First-principles data

Within PBEsol+D3(BJ), Ga substituting for Ge (4-fold site) in SnGe5N8 (R-3m) (20% Ga) is found to have a calculated widest gap near the Fermi level of 0.958 eV and a calculated gap between filled and empty levels of 0.000 eV.
The point defect V_Sn^0 in orthorhombic SnSe (Pnma, #62) (supercell size: 32 atoms, chemical potential limit: Se-rich) was studied in rVV10 (remark: doubtful: the cells may differ in a second way, such as a distortion that only some of them made, so their differences needn't come from the stated change), where its formation energy equals 0.61 eV.
Within PET-OMAD-S (machine-learned potential), LaY2Se3 (Immm) is found to have a volume of 24.4 Å³ per atom.
Within r²SCAN, the point defect Hf_Zr in tetragonal ZrAl3 (dopant: Hf, 10%) is found to have a lattice constant a of 3.997 Å, a lattice constant c of 17.18 Å, a mean distance from the doped site to its 12 nearest neighbours of 2.891 Å and a change in volume per atom of -0.223 %.
Within LAK, the (100) surface of ZrSiS (P4/nmm) (10.5 Å film) is found to have a work function of 4.46 eV.
LiSr3IrO6 (R-3c, #167) was studied in GGA-PBEsol, where its formation energy equals -2.23 eV per atom.
ordered PbS0.5Te0.5 (11-20) (R-3m, #166) (slab thickness = 6.7 Å) was studied in r²SCAN, where its electron affinity equals 4.39 eV.
D022-TiGa3 (100) (I4/mmm, #139) (slab thickness = 9.5 Å) was studied in SCAN, where its calculated band gap equals 0.00 eV. When bulk TiGa3 (tetragonal, I4/mmm) is measured, the band gap is 0 eV (a metal, no gap).
Within PBE+D3(BJ), 4H-NbSe2 (P-6m2) (remark: doubtful) is found to have a density of states within about 0.4 eV of the Fermi level of 0.705 states/eV per atom.
ScNbGa2Sb2 (Amm2, #38) was studied in MACE-MPA-0 (machine-learned potential), where its lowest optical phonon at the zone centre (negative if imaginary) equals 73.75 cm⁻¹.
Within r²SCAN, CdZnO2 (R-3m) is found to have a lattice constant a of 3.159 Å and a lattice constant c of 15.70 Å.
PdNi4 (100) (C2/m, #12) (slab thickness = 3.6 Å) was studied in GGA-PBEsol, where its surface energy equals 2.33 J/m².
SrCdAlSi2 (P3m1, #156) was studied in GGA-PBE, where its lowest optical phonon at the zone centre (negative if imaginary) equals 72.38 cm⁻¹.
ordered Al0.5In0.5B2N3 (Cm, #8) was studied in r²SCAN, where its calculated band gap equals 0.00 eV.
InGaAlN3 (Cm) was studied in DFT-LDA, where its calculated smallest direct gap equals 1.507 eV.
SrCaSn (Pnma, #62) was studied in vdW-DF-C09, where its calculated band gap equals 0.25 eV.